DFT results

crystal  system  functional  remark  O 1s binding energy shift in the initial-state approximation, relative to the O mean in the pristine film [eV]
InGaZnO4 with an amorphous structure  O atom (neighbours Ga at 1.82 Å (which has 4 O), Zn at 1.93 Å (4 O), In at 2.11 Å (5 O)), undefected host, quenched structure no. 4  r²SCAN  not checked against measurements; a learned potential made the glass  -0.17